Calculated properties

| Formula | Symmetry | Method | Debye temperature ΘD from the average sound velocity [K] | experiment |
|---|---|---|---|---|
| Co | Fm-3m | DFT-r2SCAN | 520.1 | Debye temperature = 410 K (cubic) |